r²SCAN run on N dangling bond + F, backed by two Si, near the interface of Si₃N₄ on polar Al₀.₂₅Ga₀.₇₅N faces, 3.3 Å inside a-Si₃N₄, from interface 1, the metal face (0001) of Al₀.₂₅Ga₀.₇₅N against Si₃N₄ (remark: one site in one model; one charge is only metastable; the glass itself may hold the carrier; a lower structure may be missing; the passivant doesn't stay bonded at the defect; the defect moves or rebonds away from this site; a nearby site is lower; a lower state of another sort isn't counted; the same calculation in HSE06 missed its lab check) finished: ε(0/-1) − E_VBM, Al₀.₂₅Ga₀.₇₅N = 0.64 eV
r²SCAN run on Al at the Si site near the SiO₂-on-Al₀.₂₅Ga₀.₇₅N polar-face interfaces, interface 2, Al₀.₂₅Ga₀.₇₅N (000-1) (N face)/amorphous SiO₂, d = 5.7 Å into the SiO₂, site bonded to 4 O atoms (remark: one site in one model; a metastable level in HSE06; includes a wider rearrangement of the stack; involves a charge at which the stack's own anions bond to each other; not converged with the cell's size; the same calculation in HSE06 missed its lab check) finished: ε(+2/+1) − E_VBM, Al₀.₂₅Ga₀.₇₅N = 0.15 eV
HSE run on O vacancy with 2 N in place of 2 O beside it near the interface of Al2O3 on Al0.25Ga0.75N(0001), amorphous Al₂O₃ on Al₀.₂₅Ga₀.₇₅N(0001) (Ga face), interface no. 1, 0.8 Å from the interface into the Al₂O₃ (remark: one site in one model; a metastable level; the glass itself may hold the carrier; this method missed its lab check) finished: ε(+3/+2) − E_VBM, Al₀.₂₅Ga₀.₇₅N = 0.84 eV, ε(+2/+1) − E_VBM, Al₀.₂₅Ga₀.₇₅N = 0.22 eV